Calculated properties

Zr2Hf3S3Se7 [P3m1, No. 156], Cl substitutional on S (ClS) (site 3 of 3), 1-in-9 replacement by r2SCAN+rVV10 (remark: doubtful: it includes the strain energy of another functional's geometry) -> ΔE_sub 0.13 eV
NbTaO5 [P2/m, No. 10], H substitutional on O (HO) (site 2 of 6), 1-in-20 replacement by PBEsol -> ΔE_sub 4.44 eV
Zr2As3Se [P4mm, No. 99], Br substitutional on Se (BrSe), 1-in-4 replacement by r2SCAN -> ΔE_sub 0.87 eV
NiO [R-3m, No. 166], Ga substitutional on Ni (GaNi), 1-in-14 replacement by PBEsol (remark: doubtful: it includes the strain energy of another functional's geometry) -> ΔE_sub -1.42 eV
alpha-Ti, substitutional Zr impurity (ZrTi), 1-in-36 replacement by r2SCAN -> ΔE_sub 0.24 eV
RhLi4H4 [I4/m, No. 87], F substitutional on H (FH), 1-in-16 replacement by SevenNet-l3i5 (machine-learned potential) -> ΔE_sub -3.45 eV
ZnMgO2 [P-4m2, No. 115], Ag substitutional on Mg (AgMg), 1-in-8 replacement by PBE -> ΔE_sub 6.20 eV
2H-WSe2, Cl substitutional on Se (ClSe), 1-in-16 replacement by rev-vdW-DF2 -> ΔE_sub 0.80 eV